Simulation summary

monoclinic NiCo2Se4 / r2SCAN / atomic volume 16.7 Å³ per atom
cesium barium chromium fluoride CsBa2Cr2F11 in No. 139, (103) slab / r2SCAN+U / surface energy 0.42 J m⁻²
holmium nickel selenide Ho6NiSe5 in No. 12, (10-1) slab, NSP calculation / r2SCAN / surface energy 0.77 J m⁻²
strontium calcium manganese oxide SrCaMnO4 in No. 107 / r2SCAN / atomic volume 12.1 Å³ per atom
Ge1 N2 Ti4 in No. 63 / r2SCAN / elastic shear modulus 115 GPa / Young's modulus 289 GPa
Mn3O4 in I41/amd / r2SCAN+U / ρ_calc 4.80 g/cm3 / E_compound − E_competing phases -57 meV/atom; vs measured: density 4.84 g/cm³ (hausmannite (alpha))
titanium indium antimonide Ti6InSb in No. 38 / r2SCAN / formation energy -0.32 eV per atom
Pt5 Sb1 Si1 in No. 123 / r2SCAN+rVV10 / formation energy -0.43 eV per atom
(01-15)-oriented ordered Hf0.75Ti0.25N surface in No. 166 / r2SCAN / surface energy 1.89 J m⁻²
RuGa2 in Fddd / r2SCAN / magnetization M 0.00 Bohr magnetons per atom
barium strontium oxide Ba2SrO3 in No. 164 / HSE06 / calculated min. direct gap 3.69 eV
rubidium silver arsenide Rb2AgAs in No. 63 / HSE06 / calculated min. direct gap 1.70 eV
MnNi2 intermetallic in No. 123, (001) slab / r2SCAN / surface energy 2.46 J m⁻²
platinum scandium oxide Pt2Sc2O7 in No. 227 / r2SCAN / ρ_calc 8.20 g/cm3 / E_compound − E_competing phases -57 meV/atom / E_coh per atom 5.72 eV per atom
orthorhombic LaYO3 in No. 62 / r2SCAN / ε_elec from r2SCAN 4.25
Ca2 N3 P1 in No. 64 / r2SCAN / ρ_calc 3.38 g/cm3 / E_compound − E_competing phases -228 meV/atom / E_coh per atom 4.98 eV per atom
Y2Ni2Ga7Ge in Amm2 / r2SCAN / atomic volume 16.9 Å³ per atom
Rb4As2S5 in Cm, (100) surface / r2SCAN / surface energy 0.17 J m⁻²
Ca1 Ge1 Te2 in No. 166, reaction: release_Te / the RPA on a reaction (on r2SCAN's orbitals) / energy needed to release solid Te (RPA) -0.45 eV per Te atom
As1 P1 Pt1 in No. 198 / r2SCAN / ρ_calc 9.90 g/cm3 / E_compound − E_competing phases 17 meV/atom / E_coh per atom 4.65 eV per atom
Li2SbF5 in Cm / HSE06 / calculated min. direct gap 6.80 eV / calculated band gap with SOC 6.50 eV
CaV3O6 in P21/c / r2SCAN+U / maximum local magnetic moment 1.49 Bohr magnetons / saturation magnetization 0.54 T / ferromagnetic stabilization energy relative to the lowest competing magnetic order 5 meV per magnetic atom
alpha-B2O3 in No. 152 / diffusion Monte Carlo on cohesion (with LDA's fixed nodes, against r2SCAN) / cohesive energy correction ΔE_coh from diffusion quantum Monte Carlo -0.04 eV per atom
Ti2TcCo intermetallic in No. 225 / r2SCAN / maximum local magnetic moment 1.00 Bohr magnetons / saturation magnetization 0.00 T / abs(P(E_F)) 0.00 % / ferromagnetic stabilization energy relative to the lowest competing magnetic order -27 meV per magnetic atom